When Ag1 Al1 Ga4 S8 (P-42m) (on the lattice of AgGa4AlSe8) is calculated with TM, the theoretical VBM–CBM gap is 1.12 eV.
We ran PBEsol on Mg1 Pb2 S1 Sn1 Te3 (Pm) (remark: doubtful: the gap is so narrow that the bands may be crossed or inverted) and found that its theoretical VBM–CBM gap is 0.03 eV.
When Al2 As1 In2 N3 (Pm) is calculated with HSE06, the theoretical VBM–CBM gap is 0.00 eV.
We ran HSE06 on Ba3 O9 Sr1 Ta2 (P-3m1) (-1% biaxial strain in the (0001) plane) and found that its theoretical VBM–CBM gap is 4.98 eV.
We ran DSH on Al4 La3 S12 Y1 (Pm) and found that its theoretical VBM–CBM gap is 3.38 eV.
When SnGe (C2/m) (at 2 GPa) is calculated with r²SCAN+rVV10, the theoretical VBM–CBM gap is 0.00 eV.
When Al2 B1 N3 (Cc) (+1% biaxial strain in the (100) plane) is calculated with r2SCAN, the theoretical VBM–CBM gap is 3.54 eV.
We ran HSE06 on Ag3 F1 O4 S1 (P-43m) (on the lattice of Ag3SeO4F) and found that its theoretical VBM–CBM gap is 2.65 eV.
When As3 Sc4 Se1 (Cmmm) (on the lattice of Sc4Sb3Se) is calculated with HSE06, the theoretical VBM–CBM gap is 0.00 eV.
When Sr2CaCu (P4mm) (on the lattice of Sr2CaAu) is calculated with HSE06, the theoretical VBM–CBM gap is 0.00 eV.
When K1 Sc1 Te2 (P63/mmc) is calculated with HSEsol, the theoretical VBM–CBM gap is 1.48 eV.
When sulvanite Cu3NbS4 (P-43m) is calculated with HSE06, the theoretical VBM–CBM gap is 2.65 eV.